Simulation summary

Calculations on TlDyTe<sub>4</sub> in P4/nbm with the study of doping limits (r2SCAN, against HSE06's band edges) yield an upper limit of the Fermi level under n-type doping, measured down from the CBM of 0.44 eV.
With the study of doping limits (r2SCAN, against HSE06's band edges), we obtain for BeZnSi<sub>2</sub>P<sub>4</sub> in I-4 an upper limit of the Fermi level under n-type doping, measured down from the CBM of -0.11 eV, a p-type Fermi-level pinning energy above the valence-band maximum of 0.10 eV and a max(n-type doping limit below CBM, p-type doping limit above VBM) of 0.10 eV.
With the study of doping limits (r2SCAN, against HSE06's band edges), we obtain for γ-CuBr an upper limit of the Fermi level under n-type doping, measured down from the CBM of 1.86 eV.
With the study of doping limits (r2SCAN, against HSE06's band edges), we obtain for pyrochlore Cd<sub>2</sub>Ta<sub>2</sub>O<sub>7</sub> an upper limit of the Fermi level under n-type doping, measured down from the CBM of -0.31 eV and a p-type Fermi-level pinning energy above the valence-band maximum of 1.61 eV.
With the study of doping limits (r2SCAN+rVV10, against HSE06's band edges), we obtain for SiS<sub>2</sub> in P2<sub>1</sub>/c an upper limit of the Fermi level under n-type doping, measured down from the CBM of -0.02 eV and a p-type Fermi-level pinning energy above the valence-band maximum of -0.34 eV.
With the study of doping limits (r2SCAN, against HSE06's band edges), we obtain for stannite Cu2CdSiTe4 in I-42m an upper limit of the Fermi level under n-type doping, measured down from the CBM of 0.70 eV, a p-type Fermi-level pinning energy above the valence-band maximum of -0.05 eV and a lower of the n-type and p-type doping limits of -0.05 eV.
With the study of doping limits (r2SCAN+rVV10, against HSE06's band edges), we obtain for SnHfTe₄ in Cmc2₁ an upper limit of the Fermi level under n-type doping, measured down from the CBM of 0.19 eV and a p-type Fermi-level pinning energy above the valence-band maximum of -0.65 eV.
With the study of doping limits (r2SCAN, against HSE06's band edges), we obtain for BiScO<sub>4</sub> in P2/c an upper limit of the Fermi level under n-type doping, measured down from the CBM of 0.03 eV and a p-type Fermi-level pinning energy above the valence-band maximum of 1.63 eV.
With the study of doping limits (r2SCAN+rVV10, against HSE06's band edges), we obtain for Bi<sub>4</sub>SiSe<sub>7</sub> in P-3m1 an upper limit of the Fermi level under n-type doping, measured down from the CBM of 1.54 eV and a p-type Fermi-level pinning energy above the valence-band maximum of 2.14 eV.
With the study of doping limits (r2SCAN+rVV10, against HSE06's band edges), we obtain for AgMg<sub>2</sub>InTe<sub>4</sub> in I-42m an upper limit of the Fermi level under n-type doping, measured down from the CBM of 0.52 eV and a p-type Fermi-level pinning energy above the valence-band maximum of 0.66 eV.
Calculations on Sc2(CN2)3 in R-3c with the study of doping limits (r2SCAN, against HSE06's band edges) yield an upper limit of the Fermi level under n-type doping, measured down from the CBM of 0.68 eV and a p-type Fermi-level pinning energy above the valence-band maximum of 1.84 eV.
With the study of doping limits (r2SCAN+rVV10, against HSE06's band edges), we obtain for ordered InAs<sub>0.75</sub>P<sub>0.25</sub> in P-43m an upper limit of the Fermi level under n-type doping, measured down from the CBM of -1.13 eV, a p-type Fermi-level pinning energy above the valence-band maximum of -0.54 eV and a lower of the n-type and p-type doping limits of -1.13 eV.